pristine Si(001)(2×1), band of the antisymmetric stretch of H bonded to Ge and Si (one mode per cell) at the reacting site after the step Ge2H6(g) → Ge2H5* + H* (at the two atoms of one dimer (bare Si and bare Ge)), cell area 2.4 nm² by r2SCAN+rVV10 (remark: the product may have lower forms) -> harmonic vibrational frequency 1695 cm⁻¹, harmonic frequency ω of the deuterated analog (D for H) 1202 cm⁻¹
bare (110)-oriented W, band of the C-O stretch of O bonded to C and W (mixed with the umbrella of CH3 bonded to C; the lower in wavenumber of 2 such; 2 modes per cell) at the reacting site after the step Ru(dmbd)(CO)3 → Ru(dmbd)(CO)2* + CO* (dmbd = 2,3-dimethylbutadiene), cell area 1.1 nm² by PBEsol (remark: such values missed their lab check in r2SCAN+rVV10; the product may have lower forms) -> ω_harm (intensity-weighted mean) 1347 cm⁻¹
Q³ α-cristobalite SiO2(101) surface (4.9 SiOH nm⁻²), band of the C-C stretch of CH3 bonded to C (mixed with the torsion of OH bonded to Si; the lower in wavenumber of 2 such; one mode per cell) at the reacting site after the step O-HfCl3* + tBuOH → O-HfCl2(OtBu)* + HCl (earlier: HfCl4 binds at O-H and loses Cl as HCl), cell area 1.6 nm² by PBEsol (remark: such values missed their lab check in r2SCAN+rVV10; the product may have lower forms) -> harmonic vibrational frequency 773 cm⁻¹
wurtzite GaN, As_N-B_Ga, charge +2, C1 symmetry, local vibrational mode: the highest of 8 by RPBE at r2SCAN's lattice -> harmonic frequency 942 cm⁻¹
bare (111)-oriented Cu, band of the skeletal bend at N bonded to two C and two Cu (mixed with the rock of CH3 bonded to N; the higher in wavenumber of 2 such; one mode per cell) at the reacting site after the step SiMe3(NMe2) → SiMe3* + NMe2*, cell area 0.9 nm² by rev-vdW-DF2 (remark: such values missed their lab check in r2SCAN+rVV10; the product may have lower forms) -> harmonic vibrational frequency 478 cm⁻¹
Ir(111)-(2×2)-O (fcc hollow, 1/4 ML), band of the bend of CH bonded to two C and Ru (mixed with the C-C stretch of CH bonded to two C and Ru; the 2nd highest in wavenumber of 7 such; one mode per cell) at the reacting site after the step RuCp2 → C10H9Ru* + H* (RuCp2 dissociates at a C-H bond of a ring), cell area 1.0 nm² by PBEsol (remark: such values missed their lab check in r2SCAN+rVV10; the product may have lower forms) -> harmonic vibrational frequency 1274 cm⁻¹
Si0.5Ge0.5(100) with OH on the Si atom and H on the Ge atom of every dimer, alternating sides along the row, band of the bend of GeH bonded to three Si (2 modes per cell) at the reacting site after the step O-H* + SiMe3(NMe2) → O-SiMe3* + HNMe2, cell area 1.2 nm² by rev-vdW-DF2 (remark: one random arrangement of the alloy; the product may have lower forms) -> ω_harm (intensity-weighted mean) 537 cm⁻¹
bare (0001)-oriented Ru, band of the antisymmetric deformation of CH3 bonded to Al (2 modes per cell) at the reacting site after the step AlMe2(OiPr) → AlMe(OiPr)* + Me*, cell area 1.0 nm² by PBEsol (remark: such values missed their lab check in r2SCAN+rVV10; the product may have lower forms) -> ω_harm (intensity-weighted mean) 1363 cm⁻¹
2H-MoS2 [P63/mmc], O on S's site next to interstitial H, 2H polytype, at the measured lattice, charge 0, Cs symmetry, local vibrational mode: the 3rd highest of 4, a bend or wag of H across its bond to O by HSE06 -> harmonic frequency 636 cm⁻¹
fully passivated Ge(100)-2×1 with one OH on each dimer atom along one side of the row and one H on each along the other, gain peak (mostly the O-H stretch of weakly hydrogen-bonded OH bonded to Ge and Hf) in the infrared difference spectrum (after less before, reacting groups only, field normal to the surface, 20 cm-1 line width) of the step O-H* + HfCl4 → O-HfCl3* + HCl, cell area 1.3 nm² by r2SCAN+rVV10 (remark: the product may have lower forms) -> harmonic vibrational frequency 3634 cm⁻¹
β-Si3N4(0001) (OH: 6.0 nm⁻², NH: 6.0 nm⁻²), band of the antisymmetric Hf-N stretch of N bonded to two C and Hf (mixed with the rock of CH3 bonded to N; symmetric N-C stretch of CH3 bonded to N; 2 modes per cell) at the reacting site after the step O-H* + Hf(NMe2)4 → O-Hf(NMe2)3* + HNMe2, cell area 1.5 nm² by PBEsol (remark: such values missed their lab check in r2SCAN+rVV10; the product may have lower forms) -> ω_harm (intensity-weighted mean) 531 cm⁻¹
hydroxylated (-111) surface of monoclinic HfO2 with 2.3 terminal OH/nm² and 2.3 bridging OH/nm², band of the Hf-O stretch of OH bonded to Hf (mixed with the torsion of OH bonded to Hf; one mode per cell) at the reacting site before the step O-H* + AlEt3 → O-AlEt2* + C2H6, cell area 1.3 nm² by r2SCAN+rVV10 (remark: such values missed their lab check in r2SCAN+rVV10) -> harmonic vibrational frequency 539 cm⁻¹
hydroxylated m-ZrO2(-111) surface at a bridging OH coverage of 4.5 nm⁻², band of the symmetric Hf-O stretch of O bonded to Hf and Zr (mixed with the Zr-O stretch of O bonded to Hf and Zr; antisymmetric Zr-O stretch of O bonded to Hf and three Zr; one mode per cell) at the reacting site after the step O-H* + O-HfCl3* → (O)2HfCl2* + HCl (earlier: HfCl4 binds at O-H and loses Cl as HCl), cell area 1.3 nm² by r2SCAN+rVV10 (remark: such values missed their lab check in r2SCAN+rVV10; the product may have lower forms) -> harmonic vibrational frequency 612 cm⁻¹, harmonic frequency ω of the deuterated analog (D for H) 610 cm⁻¹
2H-WS2, N_S-H_i, 2H polytype, at the measured lattice, charge 0, C3v symmetry, local vibrational mode: the 2nd highest of 4, a bend or wag of H across its bond to N, 2-fold degenerate by r2SCAN -> harmonic frequency 908 cm⁻¹, harmonic frequency from the reduced set of displacements used to compare functionals 911 cm⁻¹, harmonic vibrational frequency of the deuterated defect (H → D) 699 cm⁻¹, ν̃_harm (¹⁴N → ¹⁵N at the defect's N) 905 cm⁻¹
amorphous InGaZnO4 with 6.9 OH per nm², gain peak (mostly the O-H stretch of weakly hydrogen-bonded OH bonded to Ga and In) in the infrared difference spectrum (after less before, reacting groups only, field normal to the surface, 20 cm-1 line width) of the step O-H* + Si(OEt)4 → O-Si(OEt)3* + EtOH, 1.2 nm² cell by r2SCAN+rVV10 (remark: such values missed their lab check in r2SCAN+rVV10; one small patch, and a learned potential made the glass; the product may have lower forms) -> harmonic vibrational frequency 3732 cm⁻¹
clean Si0.25Ge0.75(001) (2 × 1), band of the Si-P stretch of PH2 bonded to Si (mixed with the motion of the slab's own bonds; one mode per cell) at the reacting site after the step PH3(g) → PH2* + H* (at the two atoms of one dimer (bare Si and bare Si)), cell area 2.5 nm² by PBEsol (remark: the product may have lower forms) -> harmonic vibrational frequency 450 cm⁻¹
cubic Y2O3, Hf_Y-H_i, charge 0, C1 symmetry, local vibrational mode: the 3rd highest of 3 by PBEsol at r2SCAN's lattice -> harmonic frequency 919 cm⁻¹
α-Al2O3 [R-3c], C on O's site next to Ga on Al's site, charge +3, C1 symmetry, local vibrational mode: the highest of 2 by HSE06 at r2SCAN's lattice (remark: its lab check passed, but had no case like this) -> harmonic frequency 1115 cm⁻¹
zircon-type ZrSiO4, N_O-P_Si, charge +1, Cs symmetry, local vibrational mode: the only one by RPBE at r2SCAN's lattice (remark: its lab check passed, but had no case like this; may lie within the host's longitudinal optical band) -> harmonic frequency 1100 cm⁻¹
otherwise clean Si0.75Ge0.25(001)-2×1, band of the Si-Cl stretch of Cl bonded to Si (one mode per cell) at the reacting site before the step Cl* + H* → HCl(g) (at neighbouring atoms of two dimers in one row (Si-Cl and Si-H)), cell area 2.4 nm² by r2SCAN+rVV10 -> harmonic vibrational frequency 507 cm⁻¹, harmonic frequency ω of the deuterated analog (D for H) 507 cm⁻¹
zinc-blende GaP [F-43m, cubic], O_P-O_P, charge -2, C1 symmetry, local vibrational mode: the 3rd highest of 5, shared by the defect's O and O by HSE06 at r2SCAN's lattice (remark: the cell may be too small) -> harmonic frequency calculated in the 64-atom host supercell with one k-point 468 cm⁻¹
C [Fd-3m], Ge on C's site next to interstitial C, charge -2, Cs symmetry, local vibrational mode: the 4th highest of 5 found about its light atoms, mostly of atoms other than the defect's C by r2SCAN (remark: the defect has a further local mode, which wasn't calculated) -> harmonic frequency 1470 cm⁻¹
zinc-blende InP [F-43m, cubic], Mg_In-Si_In, charge 0, Cs symmetry, local vibrational mode: the highest of 12 found about its light atoms, mainly a stretch of P-Si by PBEsol at r2SCAN's lattice (remark: further local modes may be missing) -> harmonic frequency calculated in the 64-atom host supercell with one k-point 419 cm⁻¹
3C-SiC [F-43m], Al on Si's site next to C on Si's site, 3C polytype, charge -1, Cs symmetry, local vibrational mode: the highest of 4, mostly of atoms other than the defect's C, in a phonon gap by HSE06 at r2SCAN's lattice (remark: its lab check passed, but had no case like this) -> harmonic frequency 717 cm⁻¹
bare (111)-oriented Rh, band of the rock of CH3 bonded to C (mixed with the twist of CH2 bonded to C and Rh; the 4th highest in wavenumber of 4 such; one mode per cell) at the reacting site after the step ZnEt2 → ZnEt* + Et*, cell area 1.0 nm² by r2SCAN+rVV10 (remark: such values missed their lab check in r2SCAN+rVV10; the product may have lower forms) -> harmonic vibrational frequency 865 cm⁻¹, harmonic frequency ω of the deuterated analog (D for H) 623 cm⁻¹
zincite (ZnO), Cu_Zn-Li_i, charge 0, Cs symmetry, local vibrational mode: the 3rd highest of 7 by HSE06 at r2SCAN's lattice (remark: its lab check passed, but had no case like this) -> harmonic frequency 637 cm⁻¹
MgO [Fm-3m], B on Mg's site, charge +1, C3v symmetry, local vibrational mode: the 3rd highest of 3 by RPBE at r2SCAN's lattice (remark: its lab check passed, but had no case like this) -> harmonic frequency 721 cm⁻¹
bare (110)-oriented Mo, band of the symmetric C-H stretch of CH3 bonded to three Mo (one mode per cell) at the reacting site after the step NMe2* → NMe* + CH3* (earlier: NMe2 is adsorbed alone), cell area 1.1 nm² by PBEsol (remark: such values missed their lab check in r2SCAN+rVV10; the product may have lower forms) -> harmonic vibrational frequency 2618 cm⁻¹
cubic BAs [F-43m], C on As's site next to Si on B's site, charge 0, C3v symmetry, local vibrational mode: the 3rd highest of 9, mostly of atoms other than the defect's C and Si, 2-fold degenerate, in a phonon gap by r2SCAN (remark: its lab check passed, but had no case like this) -> harmonic frequency 597 cm⁻¹, harmonic frequency calculated in the 64-atom host supercell with one k-point 590 cm⁻¹
H2S-covered zinc-blende ZnS(110) (one molecule per topmost Zn, degree of dissociation into SH and H equal to 1/3), band of the S-H stretch of weakly hydrogen-bonded SH bonded to three Zn (one mode per cell) at the reacting site after the step S-H* + HfCl4 → S-HfCl3* + HCl, cell area 1.2 nm² by PBEsol (remark: the product may have lower forms) -> harmonic vibrational frequency 2218 cm⁻¹